Computed values

Formula & System & Functional & Remark & r(Si-O) [Å] & min. Si-C bond distance [Å] & Length of the longest silicon–carbon bond [Å] & Vertical distance above the highest heavy atom of the adsorbate-free surface [Å] \\
\hline
dried amorphous SiO2, with strained, exposed Si and 1.4 free OH per nm² & Si atom (bonded to O and 3 C) of intact adsorbed SiMe3(OMe), coverage 0.69 per nm² & r2SCAN+rVV10 & one small patch, and a learned potential made the glass; the surface is metastable, as it has a lower form & 1.75 & 1.85 & 1.86 & 1.1 \\